First-principles data

* C28H26Si2 [P-1]: r2SCAN+rVV10 formation energy 0.02 eV/atom
* Fr6I2Br3 [C2/m]: r2SCAN+rVV10 formation energy -1.65 eV/atom
* Zn4Ga4Al3 [P-1]: r2SCAN formation energy 0.08 eV/atom
* Mg7NiSi4O16 [P-1]: r2SCAN+U formation energy -3.03 eV/atom
* Sc3Ag4Ge4 [Immm]: r2SCAN formation energy -0.40 eV/atom
* Ti6SiC4 [Cmcm]: r2SCAN formation energy -0.95 eV/atom
* Li2TiVO4 [P2/m]: r2SCAN+U formation energy -2.69 eV/atom
* Mg14NbSb [Amm2]: r2SCAN formation energy 0.03 eV/atom
* Cs2ThUS6 [Fm-3m]: r2SCAN+rVV10 formation energy -1.74 eV/atom
* ordered Rb0.5K0.5F3 [C2/m]: r2SCAN formation energy -1.49 eV/atom
* ordered SrMg0.5Zn1.5 [Fmmm]: r2SCAN formation energy -0.15 eV/atom
* Ce2PaNp3P6 [C2/m]: r2SCAN formation energy -1.61 eV/atom
* Y2Sc4Au3C3 [C2/c]: r2SCAN formation energy -0.71 eV/atom
* VRh6Sn [P4/mmm]: r2SCAN formation energy -0.37 eV/atom
* TlLaMgTe3 [Cmcm]: r2SCAN+rVV10 formation energy -1.18 eV/atom
* Ba3Mg7In2 [P2/m]: r2SCAN formation energy -0.17 eV/atom
* ZrNiP [P6_3/mmc]: r2SCAN formation energy -1.25 eV/atom
* CuAl [I41/amd]: r2SCAN formation energy -0.14 eV/atom; vs measured: CuAl (C2/m): formation enthalpy -9.8 kcal/mol, or -0.212 eV/atom (298 K)
* Cs2Bi2USe6 [C2/m]: r2SCAN+rVV10 formation energy -1.10 eV/atom
* CsHgNiF6 [Imma]: r2SCAN+U formation energy -2.13 eV/atom
* MgPd9Sb2 [P4/mmm]: r2SCAN formation energy -0.43 eV/atom
* C13H15Fe2O6PS2 [P-1]: r2SCAN+rVV10 formation energy -0.38 eV/atom
* C12H15ClN4O7 [P-1]: r2SCAN+rVV10 formation energy -0.48 eV/atom
* U2NpZrN4 [P2/m]: r2SCAN formation energy -1.66 eV/atom